{"formula": "gas-phase oxidative addition Ru(dmbd)(CO)2 + CH3OH → RuH(CH3O)(dmbd)(CO)2", "case": "dmbd: 2,3-dimethylbutadiene", "xc": "ωB97X-D3(BJ)", "remark": "a species has a lower, rearranged form", "change in zero-point energy on reaction [kJ/mol]": -0.2}